* Si-O bond breaking by OH⁻ (aqueous, SiO_xN_y cluster model SiF3-OSi(NH2)3), plus 3 explicit H2O, etchant conc. 1 M, proceeding associatively: r²SCAN-D4/SMD//B3LYP-D4 (remark: this method missed its lab check) largest free energy barrier at 25 °C measured from the reactants or any preceding minimum 53.5 kJ/mol, log10 of the per-bond transition state theory rate in s⁻¹ at 25 °C in 1 M etchant 3.4